Calculated properties

Calculations on Sc4GeO8 (space group C2/m) with r2SCAN meta-GGA yield a static dielectric constant κ of 15.
Calculations on SnS2 (space group Fd-3m) (+5.4% shear strain between [001] and [110]) with DFT (PBEsol) (remark: doubtful) yield a static dielectric constant κ of 14. In experiments on unstrained SnS2 (P-3m1), the static permittivity is 17.8 (in the basal plane, infrared reflectivity).
With DFT (PBEsol), we obtain for Cu2MgCl4 (space group P-42m) a static dielectric constant κ of 6.
With DFT (PBEsol), we obtain for δ-gallium sesquioxide (under 4.5 GPa) a static dielectric constant κ of 12. Experiment gives Ga2O3 (β, monoclinic, C2/m) at ambient pressure a static permittivity of 10.
With r2SCAN meta-GGA, we obtain for orthorhombic zinc silicon nitride (ε_biax = +1% in the (001) plane) a static dielectric constant κ of 10.
Calculations on KNaNb2O6 (space group Pm) (-2.25% biaxial strain in the (001) plane, other dimensions held) with DFT (PBEsol) yield a static dielectric constant κ of 58. Experimentally, unstrained Na0.5K0.5NbO3 (alloy, perovskite, Amm2) has a static permittivity of 415 (ceramic, 298 K, sintered with 5 mol% LiF).
With r2SCAN meta-GGA, we obtain for MgBeGe2As4 (space group I-4) (remark: doubtful) a static dielectric constant κ of 13.
With DFT (PBEsol), we obtain for Cs3SbF6 (space group R3) a static dielectric constant κ of 10.
With DFT (PBEsol), we obtain for wurtzite ZnS (space group P63mc) a static dielectric constant κ of 9. Measurements on ZnS (phase not stated) find a static permittivity of 8.3 (bulk value).
With DFT (PBEsol), we obtain for Na2YScSe3S (space group Pm) a static dielectric constant κ of 16.
Calculations on AgAlO2 (space group Pna21) (-3.6% biaxial strain in the (001) plane) with r2SCAN meta-GGA yield a static dielectric constant κ of 8.
Calculations on CaCu2SiSe4 (space group I-42m) with r²SCAN+D4 yield a static dielectric constant κ of 10.
With DFT (PBEsol), we obtain for Al5P4Sb (space group I-4m2) (remark: doubtful) a static dielectric constant κ of 11.
Calculations on CaMgTe2 (space group R-3m) with DFT (PBEsol) yield a static dielectric constant κ of 16.
With DFT (PBEsol), we obtain for BaCaBiAsO6 (space group R3) a static dielectric constant κ of 32.
With r2SCAN meta-GGA, we obtain for Mg6TeS5 (space group Cm) a static dielectric constant κ of 7.
With DFT (PBEsol), we obtain for Ca6GeO8 (space group Fm-3m) a static dielectric constant κ of 13.
With r2SCAN meta-GGA, we obtain for PbAsO2I (space group Cmcm) (remark: doubtful: two programs disagree under PBEsol) a static dielectric constant κ of 40.
Calculations on discandium trisulfide (space group R-3) (under 1.5 GPa) with r2SCAN meta-GGA yield a static dielectric constant κ of 18.
With DFT (PBEsol), we obtain for Fr2LuAgBr6 (space group Fm-3m) (-1.5% uniaxial strain along [110]) a static dielectric constant κ of 10.
Calculations on Sn6SiO8 (space group F-43m) with DFT (PBEsol) yield a static dielectric constant κ of 14.
Calculations on NaLuO2 (space group P6_3/mmc) (ε = +2% along [1-100], all other strain components zero) with DFT (PBEsol) yield a static dielectric constant κ of 16.
Calculations on magnesium monoxide (space group P3m1) with r2SCAN meta-GGA yield a static dielectric constant κ of 6. Experiment gives MgO (phase not stated) a static permittivity of 9.65 (298 K, 10 kHz to 1 MHz).
Calculations on LaYMo2N6 (space group Amm2) (ε_biax = -0.75% in the (010) plane) with r2SCAN meta-GGA (remark: doubtful) yield a static dielectric constant κ of 26.